Simulation summary

Calculations on the scandium magnesium zinc oxide Sc$_{6}$MgZnO$_{2}$ (No. 225) with DFT-r2SCAN yield an average DOS within approximately ±0.4 eV of the Fermi level of 0.504 states/eV per atom, a Hill shear modulus of 75.49 GPa, a Hill-averaged Young's modulus of 180.4 GPa, an energy relative to the composition-weighted average of Sc$_{3}$ZnO and Sc$_{3}$MgO in their Pm$\bar{3}$m forms of 11.47 meV per atom, a Voigt-Reuss-Hill Poisson ratio ν$_{VRH}$ of 0.195 and a longitudinal acoustic velocity (polycrystalline average) of 7.256 km/s. With DFT-r2SCAN, we obtain for the strontium copper indium germanide Sr$_{2}$Cu$_{3}$InGe$_{4}$ (No. 115) an average DOS within approximately ±0.4 eV of the Fermi level of 0.305 states/eV per atom. Calculations on MgV4GaC2 (P-6m2) with DFT-HSE06 yield an average DOS within approximately ±0.4 eV of the Fermi level of 0.422 states/eV per atom. Calculations on neutral antisite Mg on the Au sublattice (site 3 of 5) in MgMnAu$_{14}$ intermetallic (No. 123) (32-atom host supercell) with DFT-PBEsol yield an average DOS within approximately ±0.4 eV of the Fermi level of 0.339 states/eV per atom, a spin polarization near E$_{F}$ of -15.83 %, a net spin magnetisation per cell of 8.889 μ_B and a maximum atom-resolved spin moment of 4.176 μ_B. Calculations on MgLa$_{2}$Sn$_{9}$ intermetallic (No. 123) with DFT-r2SCAN yield an average DOS within approximately ±0.4 eV of the Fermi level of 0.467 states/eV per atom. Calculations on the neutral Ge vacancy in titanium palladium germanide Ti$_{2}$Pd$_{9}$Ge (No. 123) (48-atom host supercell) with DFT-HSE06 yield an average DOS within approximately ±0.4 eV of the Fermi level of 0.235 states/eV per atom. Calculations on neutral antisite Sn on the Mg sublattice (next to 12 Mg) in Mg$_{14}$YSn intermetallic (No. 187) (32-atom host supercell) with DFT-HSE06 yield an average DOS within approximately ±0.4 eV of the Fermi level of 0.428 states/eV per atom. Calculations on Ca substituting for La in lanthanum iridium copper phosphide La$_{2}$Ir$_{4}$CuP$_{3}$ (No. 115) (1/6 substitution) with r2SCAN+D3(BJ)-ATM yield an average DOS within approximately ±0.4 eV of the Fermi level of 0.332 states/eV per atom.